DFT results

According to ωB97M-V//ωB97X-D3(BJ), the gas-phase dissociative electron attachment e⁻ + HfMeCl2 → HfCl2 + CH3⁻ (remark: not checked against measurements) has a thermochemical reaction threshold ΔE(0 K) of 2.98 eV.
According to ωB97M-V//ωB97X-D3(BJ), the gas-phase dissociative electron attachment e⁻ + CHFBrI → CFBrI + H⁻ (remark: not checked against measurements) has a thermochemical reaction threshold ΔE(0 K) of 3.30 eV.
According to PBE0-D3(BJ)//ωB97X-D3(BJ), the gas-phase dissociative electron attachment e⁻ + Hf(SH)4 → Hf(SH)3⁻ (rearranged) + SH (remark: not checked against measurements) has a thermochemical reaction threshold ΔE(0 K) of 0.67 eV.
According to r2SCAN-D4//ωB97X-D3(BJ), the RuH(PF3)⁺ + PF3⁻ channel in the electron-impact ion-pair dissociation of gas-phase RuH(PF3)2 (remark: not checked against measurements) has a thermochemical reaction threshold ΔE(0 K) of 9.87 eV.
At the B2GP-PLYP-D3(BJ)//ωB97X-D3(BJ) level, the H-loss channel forming CHClBr⁻ in DEA to gaseous CH2ClBr (remark: not checked against measurements) shows a thermochemical reaction threshold ΔE(0 K) of 2.55 eV.
According to ωB97M-V//ωB97X-D3(BJ), dissociative electron capture by gaseous AsCl2(NCO) to give AsCl(NCO) + Cl⁻ (remark: not checked against measurements) has a thermochemical reaction threshold ΔE(0 K) of -0.41 eV.
According to B2GP-PLYP-D3(BJ)//ωB97X-D3(BJ), the formation of the WClBr3⁺/Cl⁻ ion pair in electron collisions with free WCl2Br3 molecules (remark: not checked against measurements) has a thermochemical reaction threshold ΔE(0 K) of 7.00 eV.
According to PBE0-D3(BJ)//ωB97X-D3(BJ), the gas-phase dissociative ionization e⁻ + NiCl2(NMe3) → NiCl2⁺ + NMe3 + 2 e⁻ (remark: not checked against measurements; a ground state's spin is unsure) has a thermochemical reaction threshold ΔE(0 K) of 12.62 eV.
At the PBE0-D3(BJ)//ωB97X-D3(BJ) level, F-atom loss on electron ionization of gaseous AlFBr (products: AlBr⁺ + F + 2 e⁻) (remark: not checked against measurements) shows a thermochemical reaction threshold ΔE(0 K) of 13.56 eV.
According to CCSD(T)//ωB97X-D3(BJ), the gas-phase dissociative electron attachment e⁻ + Si(SiH3)Cl2 → Si(SiH3)Cl⁻ + Cl (remark: not checked against measurements) has a thermochemical reaction threshold ΔE(0 K) of 1.85 eV.
At the r2SCAN-D4//ωB97X-D3(BJ) level, the process e⁻ + MnH(CO)5 → MnH(CO)4⁻ + CO (DEA, gas phase) (remark: not checked against measurements) shows a thermochemical reaction threshold ΔE(0 K) of -0.47 eV.
At the ωB97M-V//ωB97X-D3(BJ) level, the gas-phase ion-pair formation e⁻ + BH2(NHtBu) → BH2⁻ + NHtBu⁺ (rearranged) + e⁻ (remark: not checked against measurements; a ground state's spin is unsure) shows a thermochemical reaction threshold ΔE(0 K) of 10.54 eV.
At the B2GP-PLYP-D3(BJ)//ωB97X-D3(BJ) level, the gas-phase dissociative ionization e⁻ + Ge2H6 → GeH2(GeH3) + H⁺ + 2 e⁻ (remark: not checked against measurements) shows a thermochemical reaction threshold ΔE(0 K) of 16.99 eV.
At the ωB97M-V//ωB97X-D3(BJ) level, the gas-phase dissociative ionization e⁻ + Hf(SiH3)Cl3 → Hf(SiH3)Cl2 + Cl⁺ + 2 e⁻ (remark: not checked against measurements) shows a thermochemical reaction threshold ΔE(0 K) of 18.43 eV.
At the PBE0-D3(BJ)//ωB97X-D3(BJ) level, the F-loss channel forming SbHF⁻ in DEA to gaseous SbHF2 (remark: not checked against measurements) shows a thermochemical reaction threshold ΔE(0 K) of 3.16 eV.
According to PBE0-D3(BJ)//ωB97X-D3(BJ), the gas-phase negative-ion formation process BiCl + e⁻ → Cl + Bi⁻ (remark: not checked against measurements) has a thermochemical reaction threshold ΔE(0 K) of 2.03 eV.
According to B2GP-PLYP-D3(BJ)//ωB97X-D3(BJ), the gas-phase dissociative electron attachment e⁻ + TiCp(OMe) → TiCp + OCH3⁻ (remark: not checked against measurements; a ground state's spin is unsure) has a thermochemical reaction threshold ΔE(0 K) of 3.59 eV.
According to ωB97M-V//ωB97X-D3(BJ), the gas-phase ion-pair formation e⁻ + CF3C≡CF → CF3⁺ + C2F⁻ + e⁻ (parent molecule: tetrafluoropropyne) (remark: not checked against measurements) has a thermochemical reaction threshold ΔE(0 K) of 11.14 eV.
According to ωB97M-V//ωB97X-D3(BJ), the gas-phase dissociative ionization e⁻ + SiF4(NHMe2) → SiF4⁺ + HNMe2 + 2 e⁻ (remark: not checked against measurements) has a thermochemical reaction threshold ΔE(0 K) of 15.67 eV.
At the B2GP-PLYP-D3(BJ)//ωB97X-D3(BJ) level, the Cl-loss channel forming AlCl2⁻ in DEA to gaseous AlCl3 (remark: not checked against measurements) shows a thermochemical reaction threshold ΔE(0 K) of 2.63 eV.
At the B2GP-PLYP-D3(BJ)//ωB97X-D3(BJ) level, the gas-phase ion-pair formation e⁻ + Ge(OH)(OtBu) → Ge(OH)⁺ + OtBu⁻ + e⁻ (remark: not checked against measurements) shows a thermochemical reaction threshold ΔE(0 K) of 9.12 eV.
At the ωB97M-V//ωB97X-D3(BJ) level, Cl-atom loss on electron ionization of gaseous AuCl(NH3) (products: Au(NH3)⁺ + Cl + 2 e⁻) (remark: not checked against measurements) shows a thermochemical reaction threshold ΔE(0 K) of 11.02 eV.
According to r2SCAN-D4//ωB97X-D3(BJ), Br-atom loss on electron ionization of gaseous SnBrI3 (products: SnI3⁺ + Br + 2 e⁻) (remark: not checked against measurements) has a thermochemical reaction threshold ΔE(0 K) of 10.57 eV.
At the PBE0-D3(BJ)//ωB97X-D3(BJ) level, the formation of the SbFBr⁺/Br⁻ ion pair in electron collisions with free SbFBr2 molecules (remark: not checked against measurements) shows a thermochemical reaction threshold ΔE(0 K) of 8.00 eV.
According to CCSD(T)//ωB97X-D3(BJ), Cl-atom loss on electron ionization of gaseous HfCl2(OH)2 (products: HfCl(OH)2⁺ + Cl + 2 e⁻) (remark: not checked against measurements) has a thermochemical reaction threshold ΔE(0 K) of 12.21 eV.
At the B2GP-PLYP-D3(BJ)//ωB97X-D3(BJ) level, the gas-phase dissociative electron attachment e⁻ + CoCl2(NCMe) → CoCl(NCMe) + Cl⁻ (NCMe: acetonitrile) (remark: not checked against measurements) shows a thermochemical reaction threshold ΔE(0 K) of -0.33 eV.
At the PBE0-D3(BJ)//ωB97X-D3(BJ) level, the gas-phase dissociative electron attachment e⁻ + S(O)H → SO + H⁻ (remark: not checked against measurements) shows a thermochemical reaction threshold ΔE(0 K) of 1.85 eV.
At the PBE0-D3(BJ)//ωB97X-D3(BJ) level, the gas-phase dissociative electron attachment e⁻ + NbO2Cl → NbO2 + Cl⁻ (remark: not checked against measurements) shows a thermochemical reaction threshold ΔE(0 K) of 1.14 eV.
According to ωB97M-V//ωB97X-D3(BJ), the gas-phase dissociative electron attachment e⁻ + C6F12O → i-C3F7⁻ + CF3CF2CO (parent molecule: perfluoro(2-methyl-3-pentanone)) (remark: not checked against measurements) has a thermochemical reaction threshold ΔE(0 K) of 0.67 eV.
At the B2GP-PLYP-D3(BJ)//ωB97X-D3(BJ) level, the formation of the LaH(OH)⁺/H⁻ ion pair in electron collisions with free LaH2(OH) molecules (remark: not checked against measurements) shows a thermochemical reaction threshold ΔE(0 K) of 7.51 eV.
According to r2SCAN-D4//ωB97X-D3(BJ), dissociative electron capture by gaseous InCl(NH2) to give In(NH2) + Cl⁻ (remark: not checked against measurements) has a thermochemical reaction threshold ΔE(0 K) of -1.10 eV.
According to B2GP-PLYP-D3(BJ)//ωB97X-D3(BJ), the gas-phase ion-pair formation e⁻ + SnHEt3 → SnEt3⁺ + H⁻ + e⁻ (remark: not checked against measurements) has a thermochemical reaction threshold ΔE(0 K) of 8.70 eV.